DFT results

1. intermetallic Ba5In3 (I4/mcm): r2SCAN+rVV10 volume 45 Å³/atom